- 4H-silicon carbide, Hᵢ defect, 4H polytype, +1 charge state, defect concentration 1×10²⁰ cm⁻³, free-carrier scattering neglected, directionally averaged: HSE06 (partly with r²SCAN force constants) + T-matrix and Boltzmann transport (remark: the same calculation in r2SCAN missed its lab check on dopants that give free carriers; the defect's scattering is probably a little low; rough, as an atom is too loosely held to be harmonic) κ_lat(200 K) 401 W/(m K), κ_lat(400 K) 175 W/(m K), κ_lat(600 K) 116 W/(m K)
- zinc-blende indium(III) arsenide, Si(As) defect, -1 charge state, 1 × 10²⁰ defects per cm³, excluding phonon scattering by free carriers: HSE06 (partly with r²SCAN force constants) + T-matrix and Boltzmann transport (remark: the same calculation in r2SCAN missed its lab check on dopants that give free carriers; the defect's scattering is probably a little low) κ_lat(200 K) 36.6 W/(m K), κ_lat(400 K) 17.1 W/(m K), κ_lat(600 K) 10.7 W/(m K)